First-principles data

transition-state theory on HSE06-D3(BJ)//r2SCAN+rVV10 predicts that the reaction O-H* + Si(nPr)Cl3 → O-Si(nPr)Cl2* + HCl (first ligand exchange) on amorphous SiO2 with 4.1 OH per nm² (1.45 nm² cell) (remark: r2SCAN+rVV10 missed its lab check on barriers; a higher saddle may lie on the way; one patch of a glass that a learned potential made) has a log10 of the rate of crossing the barrier in s⁻¹ (from the gas at 1 Torr, per free site, 100 °C) of -8.2, a log10 of the rate of crossing the barrier in s⁻¹ (from the gas at 1 Torr, per free site, 200 °C) of -6.7, a log10 of the rate of crossing the barrier in s⁻¹ (from the gas at 1 Torr, per free site, 300 °C) of -5.8, a log10 of the rate of crossing the barrier in s⁻¹ (from the gas at 1 Torr, per free site, 400 °C) of -5.1, a log10 of the rate constant of crossing the barrier in s⁻¹ (from the adsorbed state, 100 °C) of -7.3 and a log10 of the rate constant of crossing the barrier in s⁻¹ (from the adsorbed state, 200 °C) of -3.3. transition-state theory on rev-vdW-DF2//r2SCAN+rVV10 (no better than guessing on published processes) predicts that the initial uptake of RuO4 after the inhibitor 1,2,4-triazole (100 Pa; a full layer wherever it stays) on uncovered TiN(100) vs. amorphous Si3N4 functionalized with NH2 at 4.3/nm² and NH at 4.3/nm² (precursor at 10 Pa) (remark: this method missed its lab check on sticking probabilities; first steps on ideal surfaces, not a film's selectivity; one patch of a glass that a learned potential made; the limits are for a further step that takes 1 s or no time; the slab has a lower form; this approach missed its lab check on selectivity; uptake on TiN(100) is rough) has a lower limit of log10 of the uptake rate on TiN(100) over that on Si3N4 (350 °C) of -6.1 and a upper limit of log10 of the uptake rate on TiN(100) over that on Si3N4 (350 °C) of -3.8. rev-vdW-DF2 gives cyclo[CH(SiH)CHCHCHCH]* -> cyclo[CH(Si)CHCHCHCH]* + H* on Si-terminated CoSi2(111) a Si-H distance in the transition state (breaking bond) of 2.74 Å, a magnitude of the transition state's imaginary frequency (rigid slab) of 53 cm-1, a net Bader charge on the adsorbate in the transition state of -0.57 e and a zero-point correction to the forward barrier of -0.07 eV. r²SCAN predicts that an O atom (bonded to 4 Zn at 1.96 to 2.01 Å) in amorphous InGaZnO4 with a low mass density of 5.53 g cm⁻³ (defect-free, quenched sample 6) (remark: such values missed their lab check; a learned potential made the glass) has a quadrupole coupling C_Q of ¹⁷O of 1.51 MHz and a field-gradient asymmetry η of 0.70.